First-principles data

crystal	symmetry	theory	bulk modulus [GPa]
Zr₃CN₂	I4/mmm	PET-OMat-S (machine-learned potential)	232
FePtNi2	Imma	EAM (force field)	189
V₄Fe₄Bi₃As	P-43m	SevenNet-l3i5 (machine-learned potential)	158
Mo3Fe3Al2C2	P-4m2	PBE	208